## low-density amorphous InGaZnO4 (5.53 g/cm³), In atom (neighbours O at 2.06, 2.15, 2.20, 2.22, 2.23 and 2.23 Å; nearest metal Zn at 3.07 Å; 5.24 Å from the defect) at an O vacancy holding one H (charge 0; as H on metal; the missing O was bonded to 2 In and 1 Zn; nearest metals Zn at 1.9 Å, In at 2.2 Å, In at 2.2 Å, In at 3.2 Å and Zn at 3.2 Å)
HSE06 on r2SCAN geometries results
remark: a learned potential made the glass; it may ionize in a larger cell; this form is never the stable one in HSE06
s-orbital spin population in the atom's PAW sphere: 0.002 electrons
p-orbital spin population in the atom's PAW sphere: 0.000 electrons
atomic d spin population ρd within the PAW radius: 0.001 electrons

## bare Mo(110), Mo(CO)6 adsorbed on a full inhibitor layer of butylphosphonic acid (bound by BuPO3H2 → PC4H10O3* + ½ H2; 5.9 per nm²), less one molecule per cell,, 1.54 nm² cell, gas at 10 Pa
transition-state theory on rev-vdW-DF2//r2SCAN+rVV10 results
remark: not checked against measurements; the reference layer relaxed to a lower form; with estimated vibrations
log10 of the equilibrium site occupancy (fraction of sites) by the intact molecule at 250 °C, neglecting reactions: -10.0

## hydroxylated monoclinic HfO2(-111), with 2.3 terminal OH and 2.3 bridging OH per nm², surface Hf atom (bonded to 6 O, and to S of the adsorbate; 1.8 Å below the adsorbate-free surface's top heavy atom) beside intact adsorbed EtSH, coverage 0.76 per nm²
HSE06 ΔSCF on r2SCAN+rVV10 geometries results
remark: its lab check passed, but had no case like this; its calibration, in a metal, may not carry over; less sure for a transition metal in a compound
EB(Hf 4f7/2) (adsorbate-free surface E_vac = 0, calibrated to one experimental line): 21.43 eV

## a shorted capacitor of polar (Pca21) HfO2 (001) between CoAl(110) electrodes, 8 cation planes thick, CsCl-type CoAl strained to fit the film, abrupt single-domain model, polarization counted from cubic fluorite
LDA on r2SCAN+rVV10 geometries results
remark: the same calculation in r2SCAN+rVV10 missed its lab check; the electrode is strained by up to 7.3%; includes any change in the interface's bonding
electron barrier with polarization pointing away from the electrode minus that with it pointing toward the electrode: -0.84 eV

## amorphous In-Zn mixed oxide with a molar In-to-Zn ratio of 1:2, In atom (bonded to 6 O at 2.11 to 2.19 Å), defect-free, quenched sample 1
r2SCAN with semicore states results
remark: such values missed their lab check, which had only other elements; a learned potential made the glass; the sign means little, as η is near 1
¹¹⁵In nuclear quadrupole coupling constant (C_Q): -60 MHz

## gaseous MoO2Cl(NH2), name: amidochlorodioxomolybdenum
PBE0-D3(BJ)//ωB97X-D3(BJ) results
remark: not checked against measurements; a structure keeps a stray imaginary mode
electron affinity (adiabatic): 1.81 eV
negative-ion vertical detachment energy: 2.74 eV

## HF2⁻ attack on a Hf(OH)3-OHf(OH)3 cluster representing HfO2 with Hf–O bond rupture in aqueous medium, 3 further explicit waters, etchant at 1 mol/L, a path on which the metal first binds the new group
LC-ωPBE-D3(BJ)/SMD//B3LYP-D4 results
remark: this method missed its lab check; the metal has fewer neighbors than in many solids, so may react far more easily than its film; the metal may hold too few waters; ωB97M-V's barriers on metals are below measured ones; forms with a further bridge, which can be much lower, were left out
Gibbs free energy barrier at 25 °C (largest rise from the reactants or any preceding minimum): 49.0 kJ mol⁻¹
lg(k/s⁻¹) per bond from Eyring theory at 25 °C and c(etchant) = 1 mol/L: 4.2

## Al2O3 (amorphous, 7.2 surface F per nm²), surface Al atom (bonded to F and 3 O, and to Cl of the adsorbate; 3.5 Å below the adsorbate-free surface's top heavy atom) beside intact adsorbed TaCl5, coverage 0.90 per nm²
r2SCAN+rVV10 results
remark: one small patch, and a learned potential made the glass; the surface is metastable, as it has a lower form; a bond of the surface opens
Al-F bond distance: 1.77 Å
smallest bond length d(Al–O): 1.79 Å
Al-O bond length (max): 1.87 Å
r(Al_surf–Cl_ads): 2.31 Å

## clean (110) surface of tungsten, Hf(NO3)4 adsorbed on a full inhibitor layer of acetic acid (bound by AcOH → C2H3O2* + ½ H2; 7.4 per nm²), 1.48 nm² cell, gas at 10 Pa
transition-state theory on rev-vdW-DF2//r2SCAN+rVV10 results
remark: not checked against measurements; its electronic state is in doubt; the adsorbed precursor is ionized, so this holds only at about one per cell; with estimated vibrations
log10 of the equilibrium site occupancy (fraction of sites) by the intact molecule at 250 °C, neglecting reactions: -6.1

## amorphous mixed oxide of indium, gallium and zinc in the atomic proportions 2:1:1, Ga atom (bonded to 4 O; 3.85 Å from the defect) at an O vacancy holding one H (charge -1; as H on metal; the missing O was bonded to 1 In, 1 Ga and 1 Zn; nearest metals In at 2.2 Å, In at 2.6 Å, Ga at 3.3 Å, Zn at 3.6 Å and Ga at 3.8 Å)
DFT (r2SCAN) results
remark: such values missed their lab check; a learned potential made the glass; it may ionize in a larger cell; metals trap two of the electrons, and in HSE06 such forms are almost never as stable as charge +1; includes a lasting rearrangement of the glass
⁷¹Ga quadrupole coupling constant (C_Q): 10.1 MHz
electric field gradient asymmetry parameter: 0.52

## Mo5Si3 (I4/mcm), silicon on the molybdenum site, site of multiplicity 4 and symmetry -42m
DFT (r2SCAN) results
ΔV_rel, 128-site supercell: -2.6 Å³
Bader charge of the Si antisite atom: 0.08 e

## clean TiN (100) facet, reaction WF6 → WF5* + F* at a full inhibitor layer of aniline (bound by aniline → C6H6N* + ½ H2; 4.5 per nm²), 1.78 nm² cell, gas at 10 Pa
transition-state theory on r2SCAN+rVV10 results
remark: not checked against measurements; from a constrained structure, not a true saddle; other bonds change too; the top may be a constrained point on the way into the layer; with estimated vibrations
log10 kr (reverse reaction, kr in s⁻¹) at 400 °C: -7.5